Simulation summary

formula, symmetry, method, lowest Γ-point phonon frequency excluding acoustic modes (imaginary reported as negative) [1/cm]
ZrCoZn, P-62m, MACE-MPA-0 (machine-learned potential), 105.4
ScZrBi, "P4/nmm, tetragonal", MACE-MPA-0 (machine-learned potential), 57.71
In2AlAs3, "C222_1, orthorhombic", PBEsol, 48.65
MgCdHg2Te4, "R3m, rhombohedral", PET-OMat-S+D3(BJ) (machine-learned potential), 17.61